Formula  Space group  Case  Functional  Remark  Result
CoNi2Sn6  I4/mmm  -0.8% biaxial strain in the (001) plane  TPSS  -  density of states within about 0.2 eV of the Fermi level 0.388 states/eV per atom
ZrSi  F-43m  at 12 GPa  LDA  doubtful: the average over energy may be far from the value at the Fermi level itself, and can even change the other way  density of states within about 0.2 eV of the Fermi level 0.675 states/eV per atom
Al4Cu2Ni3Ru  P3m1  -  r2SCAN  -  density of states within about 0.2 eV of the Fermi level 0.467 states/eV per atom
PdZrSi2  Pmc21  on the lattice of TiPdSi2  PBEsol  -  density of states within about 0.2 eV of the Fermi level 0.348 states/eV per atom
NbMoS4  -  sheet  PBE  -  density of states within about 0.2 eV of the Fermi level 0.475 states/eV per atom; mean in-plane Young's modulus of the sheet 106.0 N/m
MoNbSSe3  P3m1  +1% biaxial strain in the (0001) plane  GFN1-xTB (tight binding)  doubtful: it relaxed to a cell whose proportions differ from the given one's by over 8%  density of states within about 0.2 eV of the Fermi level 0.796 states/eV per atom; energy relative to the unstrained cell 1.699 meV/atom; mean in-plane stress, positive in tension 1.331 GPa
SnCu3Ni3Li  Amm2  -  AM05  -  density of states within about 0.2 eV of the Fermi level 0.488 states/eV per atom
CrB-type calcium monosilicide  Cmcm  -1% uniaxial strain along [010]  AM05  -  density of states within about 0.2 eV of the Fermi level 0.454 states/eV per atom; mean Fermi velocity 3.636 10⁵ m/s
PdCoSbAs  Pmm2  -  r2SCAN  doubtful: two programs disagree under PBEsol  density of states within about 0.2 eV of the Fermi level 0.563 states/eV per atom
Cu4TlSe3  P4/mmm  -1% uniaxial strain along [001]  PBE  -  density of states within about 0.2 eV of the Fermi level 0.345 states/eV per atom
rock-salt ScS  Fm-3m  +1.5% biaxial strain in the (110) plane, other dimensions held  r2SCAN  -  density of states within about 0.2 eV of the Fermi level 0.539 states/eV per atom; mean Fermi velocity 7.174 10⁵ m/s; energy relative to the unstrained cell 5.460 meV/atom; mean in-plane stress, positive in tension 3.483 GPa
HfZrNiAl  F-43m  -  PBE  -  density of states within about 0.2 eV of the Fermi level 1.715 states/eV per atom; mean Fermi velocity 1.990 10⁵ m/s
GaIn2Te2Se  Immm  at 3 GPa  PBEsol+D3(BJ)  -  density of states within about 0.2 eV of the Fermi level 0.344 states/eV per atom
dicalcium cuprate (Ca2CuO3)  Immm  -  PW91  -  density of states within about 0.2 eV of the Fermi level 0.117 states/eV per atom
Rh3Pt5  I4/mmm  +0.5% biaxial strain in the (001) plane  r2SCAN  -  density of states within about 0.2 eV of the Fermi level 1.720 states/eV per atom; energy relative to the unstrained cell 0.716 meV/atom; mean in-plane stress, positive in tension 1.617 GPa
InB2AsBi2  Cm  -  r2SCAN  -  density of states within about 0.2 eV of the Fermi level 0.325 states/eV per atom
NiAs-type SnPt  P63/mmc  -  PBE  -  density of states within about 0.2 eV of the Fermi level 0.392 states/eV per atom; mean Fermi velocity 9.233 10⁵ m/s
ordered LiGaS0.5Se1.5  P3m1  -  r2SCAN+D4  doubtful  density of states within about 0.2 eV of the Fermi level 0.049 states/eV per atom
beta-brass (CuZn)  Pm-3m  -  r2SCAN+rVV10  -  density of states within about 0.2 eV of the Fermi level 0.234 states/eV per atom; mean Fermi velocity 13.46 10⁵ m/s
SnHfS4  Cmmm  +0.75% biaxial strain in the (001) plane  WC  -  density of states within about 0.2 eV of the Fermi level 0.085 states/eV per atom
PtTiSe4  P2/m  -  rev-vdW-DF2  -  density of states within about 0.2 eV of the Fermi level 0.258 states/eV per atom
Ni2IrSi6  Immm  on the lattice of CoNi2Si6  PBEsol  -  density of states within about 0.2 eV of the Fermi level 0.146 states/eV per atom
Pd3IrSi4  P4mm  -  r2SCAN  -  density of states within about 0.2 eV of the Fermi level 0.183 states/eV per atom
Sb2Te  P4/nmm  -  PBE+D3(BJ)  -  density of states within about 0.2 eV of the Fermi level 0.510 states/eV per atom